Computed values

EtCOOH adsorbed on bare monoclinic WO3(001), coverage 0.92 per nm², intact | RPBE-D3//r2SCAN+rVV10 | adsorption energy E_ads (negative = exothermic): -0.94 eV
atomic Br adsorbed on Mo(110) precovered with 6.2 Br per nm², 1.12 nm² cell | optB88-vdW//rev-vdW-DF2 (remark: the same calculation in rev-vdW-DF2 missed its lab check on clean surfaces) | E_ads (negative if bound): -3.71 eV | E_ads − E_ads(clean surface), positive if weaker: 0.31 eV
hexafluorobutadiene adsorbed on a free sheet of graphene, coverage 0.77 per nm², intact | RPBE-D3//r2SCAN+rVV10 (remark: not checked against measurements) | adsorption energy E_ads (negative = exothermic): -0.29 eV
SiH(NMe2)3 adsorbed on bare Ge(100), with buckled dimers (p(2×2)), coverage 0.78 per nm², intact | ωB97M-V//r2SCAN+rVV10 (remark: the same calculation in r2SCAN+rVV10 missed its lab check) | adsorption energy E_ads (negative = exothermic): -1.83 eV
CO adsorbed on a β-Si3N4(0001) surface terminated with 6.0 NH2 nm⁻² and 6.0 NH nm⁻², coverage 0.67 per nm², intact | ωB97M-V//r2SCAN+rVV10 (remark: not checked against measurements; at best metastable, as a reacted form is lower in r2SCAN+rVV10) | adsorption energy E_ads (negative = exothermic): -0.16 eV
Cl2 on Si(111) whose top Si atoms each carry one H, coverage 0.87 per nm², intact | HSE06-D3//r2SCAN+rVV10 (remark: not checked against measurements; at best metastable, as a reacted form is lower in r2SCAN+rVV10) | adsorption energy E_ads (negative = exothermic): -0.24 eV
adsorbed CF4 on Co(0001) | r2SCAN+rVV10//rev-vdW-DF2 (remark: the same calculation in rev-vdW-DF2 missed its lab check) | E_ads (negative if bound): -0.21 eV | ΔE_form with HF, CH4 and H2 gases as the energy reference: 2.31 eV
Ni(dmap)2 adsorbed on Al/Ni-terminated NiAl(110) precovered with 12.2 Al per nm², 1.64 nm² cell, dmap: 1-dimethylamino-2-propoxide | optB88-vdW//rev-vdW-DF2 (remark: the same calculation in rev-vdW-DF2 missed its lab check on clean surfaces) | E_ads (negative if bound): -2.04 eV | E_ads − E_ads(clean surface), positive if weaker: 0.30 eV
GaCl3/β-Ga2O3(010) (clean surface), coverage 0.73 per nm², intact | HSE06-D3//r2SCAN+rVV10 (remark: not checked against measurements; counts from the monomer, though the vapour can be largely dimers; the surface is metastable, as it has a lower form; at best metastable, as a reacted form is lower in r2SCAN+rVV10) | adsorption energy E_ads (negative = exothermic): -2.89 eV
Al(CH3CH(CH2)CH3)3(ads) on IrAl(110) terminated by a mixed Al/Ir layer | rev-vdW-DF2 (remark: this method missed its lab check) | E_ads (negative if bound): -1.79 eV | formation energy relative to Al(s), CH4(g) and H2(g): 6.01 eV
CH3NH2 on N-terminated ε-TaN(10-11) | r2SCAN+rVV10//rev-vdW-DF2 (remark: the same calculation in rev-vdW-DF2 missed its lab check) | E_ads (negative if bound): -2.04 eV | ΔE_form with CH4, NH3 and H2 gases as the energy reference: -0.89 eV
PH3 on amorphous InGaZnO4 with 6.9 OH/nm², coverage 0.86 per nm², intact | rev-vdW-DF2//r2SCAN+rVV10 (remark: not checked against measurements; one small patch, and a learned potential made the glass; the surface is metastable, as it has a lower form) | adsorption energy E_ads (negative = exothermic): -0.41 eV